Within PBEsol, trigonal HfVTiO₆ (P3m1) is found to have a density of states within about 0.2 eV of the Fermi energy of 0.306 states/eV per atom, a spin polarization P close to the Fermi level of 100 % and a largest on-site spin moment of 0.915 μB.
rhombohedral CuSnO₃ (R32) was studied in RPBE (remark: doubtful: the run may have ended in a false, metastable or unconverged electronic or spin state), where its density of states within about 0.2 eV of the Fermi energy equals 0.795 states/eV per atom and its largest on-site spin moment equals 0.000 μB.
A nanosheet of Sn₂S₃Se (on the lattice of Mo2S3Se) was studied in PBE, where its density of states within about 0.2 eV of the Fermi energy equals 0.220 states/eV per atom.
Within PBEsol, orthorhombic RhCuAl (Pmmm) is found to have a density of states within about 0.2 eV of the Fermi energy of 0.814 states/eV per atom.
monoclinic RuNiAl₂ (P2₁) was studied in r2SCAN, where its density of states within about 0.2 eV of the Fermi energy equals 0.459 states/eV per atom.
Within MS2, rhombohedral VTiCN (R3m) is found to have a density of states within about 0.2 eV of the Fermi energy of 0.412 states/eV per atom and an average band velocity magnitude at EF of 4.390 10⁵ m/s.
Within RPBE, InGaTe2 (R-3m) is found to have a density of states within about 0.2 eV of the Fermi energy of 0.419 states/eV per atom and an average band velocity magnitude at EF of 9.327 10⁵ m/s.
Within PBEsol, tetragonal Sn₂N (I4₁/amd) is found to have a density of states within about 0.2 eV of the Fermi energy of 0.417 states/eV per atom.